First-principles data

## bare Mo(110), bis(ethylcyclopentadienyl)ruthenium adsorbed on a full inhibitor layer of butanethiol (bound by BuSH → C4H9S* + ½ H2; 5.9 per nm²), 1.54 nm² cell, gas at 10 Pa
transition-state theory on optB88-vdW//r2SCAN+rVV10 results
remark: not checked against measurements; with estimated vibrations
log10(equilibrium coverage) of the molecularly adsorbed species at 250 °C, as a fraction of sites and with reactions neglected: -8.9

## amorphous SiO2 surface bearing 4.1 OH groups per nm², RuO4 adsorbed on a full inhibitor layer of trimethoxy(propyl)silane (bound by Si(nPr)(OMe)3 + H* → SiC5H13O2* + CH4O; 2.8 per nm²), 1.45 nm² cell, gas at 10 Pa
transition-state theory on rev-vdW-DF2//r2SCAN+rVV10 results
remark: not checked against measurements; one patch of a glass that a learned potential made; the slab has a lower form; with estimated vibrations
log10(equilibrium coverage) of the molecularly adsorbed species at 250 °C, as a fraction of sites and with reactions neglected: -9.3

## bare W(110), MoCl5 adsorbed on a full inhibitor layer of HCOOH (bound by HCOOH → CHO2* + ½ H2; 7.4 per nm²), less one molecule per cell,, 1.48 nm² cell, gas at 10 Pa
transition-state theory on optB88-vdW//r2SCAN+rVV10 results
remark: not checked against measurements; with estimated vibrations
log10(equilibrium coverage) of the molecularly adsorbed species at 400 °C, as a fraction of sites and with reactions neglected: -0.5

## clean (0001) surface of ruthenium, RuO4 adsorbed on a full inhibitor layer of acetylacetone (enol) (bound by Hacac → C5H7O2* + ½ H2; 2.5 per nm²), 1.57 nm² cell, gas at 10 Pa
transition-state theory on optB88-vdW//r2SCAN+rVV10 results
remark: not checked against measurements; its electronic state is in doubt; with estimated vibrations
log10(equilibrium coverage) of the molecularly adsorbed species at 250 °C, as a fraction of sites and with reactions neglected: 0.0

## amorphous Al2O3 with 7.2 OH per nm², HfCl4 adsorbed on a full inhibitor layer of (dimethylamino)trimethylsilane (bound by SiMe3(NMe2) + H* → SiC3H9* + C2H7N; 2.7 per nm²), 1.11 nm² cell, gas at 10 Pa
transition-state theory on r2SCAN+rVV10 results
remark: not checked against measurements; one patch of a glass that a learned potential made; the slab has a lower form; with estimated vibrations
log10(equilibrium coverage) of the molecularly adsorbed species at 250 °C, as a fraction of sites and with reactions neglected: -7.1

## bare Cu(111), bis(tert-butylimido)bis(dimethylamido)molybdenum adsorbed, 1.48 nm² cell, gas at 10 Pa
transition-state theory on optB88-vdW//r2SCAN+rVV10 results
remark: not checked against measurements
log10(equilibrium coverage) of the molecularly adsorbed species at 250 °C, as a fraction of sites and with reactions neglected: -5.4

## a-Si3N4 with 4.3 NH2/nm² and 4.3 NH/nm², tetrakis(tert-butoxo)hafnium adsorbed on a full inhibitor layer of acetic acid (bound by AcOH + NH2* → C2H3O2* + NH3; 4.3 per nm²), less one molecule per cell,, 1.16 nm² cell, gas at 10 Pa
transition-state theory on optB88-vdW//r2SCAN+rVV10 results
remark: not checked against measurements; crowded by its periodic images; one patch of a glass that a learned potential made; the slab has a lower form; with estimated vibrations
log10(equilibrium coverage) of the molecularly adsorbed species at 250 °C, as a fraction of sites and with reactions neglected: -6.1

## clean TiN (100) facet, ethanethiol adsorbed, 1.16 nm² cell, gas at 10 Pa
transition-state theory on optB88-vdW//r2SCAN+rVV10 results
remark: not checked against measurements
log10(equilibrium coverage) of the molecularly adsorbed species at 250 °C, as a fraction of sites and with reactions neglected: -4.8

## aminated monoclinic HfO2(001), with 3.8 bridging NH2 and 3.8 bridging OH per nm², aniline adsorbed, 1.06 nm² cell, gas at 10 Pa
transition-state theory on optB88-vdW//r2SCAN+rVV10 results
remark: not checked against measurements; the slab has a lower form
log10(equilibrium coverage) of the molecularly adsorbed species at 250 °C, as a fraction of sites and with reactions neglected: -5.1

## amorphous TiO2 surface bearing 4.1 OH groups per nm², (dimethylamino)trimethylsilane adsorbed, 1.46 nm² cell, gas at 10 Pa
transition-state theory on rev-vdW-DF2//r2SCAN+rVV10 results
remark: not checked against measurements; one patch of a glass that a learned potential made
log10(equilibrium coverage) of the molecularly adsorbed species at 250 °C, as a fraction of sites and with reactions neglected: -6.6